{"formula": "HfZrO4", "sg": "P-1", "case": "Re on Zr's site, an ordered alloy", "xc": "HSE", "zero phonon line (hole capture at charge 0) [eV]": 2.97, "relaxation energy (hole capture at charge 0) [eV]": 1.41, "mean phonon energy (hole capture at charge 0) [meV]": 57, "lower bound on the Huang Rhys factor (hole capture at charge 0)": 24.7, "classical barrier to nonradiative capture (hole capture at charge 0) [eV]": 0.44, "emission peak if radiative (hole capture at charge 0) [eV]": 1.57}
{"formula": "CdTe (F-43m) with Sb on 3.12% of the Te sites (4.5×10²⁰ cm⁻³)", "case": "periodic array of neutral dopants, at the undoped r2SCAN+rVV10 lattice, no spin-orbit coupling", "xc": "r²SCAN", "remark": "the same calculation in HSE06 missed its lab check", "calculated change in the band gap on doping (between the host-like band edges) [eV]": -0.085}